Computed values

* clean ruthenium (0001) surface, reaction HfCl4 → HfCl3* + Cl*, 1.01 nm² cell: RPBE//r2SCAN+rVV10 (remark: not checked against measurements) adsorbed-product state energy with respect to the isolated reactants -0.58 eV
* SiF₄* dissociation to SiF₃* + F* at the (110) surface of molybdenum: r2SCAN+rVV10//rev-vdW-DF2 (remark: not checked against measurements) reaction energy with each species adsorbed separately -1.08 eV
* OH-terminated amorphous SiO₂ (4.1 OH nm⁻²), reaction O-H* + hexyne → O-(hexyne·H)* (hexyne = 3-hexyne), 1.45 nm² cell: rev-vdW-DF2//r2SCAN+rVV10 (remark: not checked against measurements; one patch of a glass that a learned potential made; the slab has a lower form) reaction energy with the products still adsorbed and the surface annealed, referenced to the separated reactants -1.47 eV
* clean (100)-oriented TiN surface, reaction Hf(NMe2)4 → C8H23HfN4* + H* (by C-H scission, on the surface's metal atoms; Hf(NMe2)4 = tetrakis(dimethylamido)hafnium) at a full inhibitor layer of bis(dimethylamino)dimethylsilane (bound by SiMe2(NMe2)2 → SiC4H12N* + C2H6N*; 1.1 per nm²), less one molecule per cell,, 1.78 nm² cell: rev-vdW-DF2//r2SCAN+rVV10 (remark: not checked against measurements; no path to this product was searched) adsorbed-product state energy with respect to the isolated reactants -1.77 eV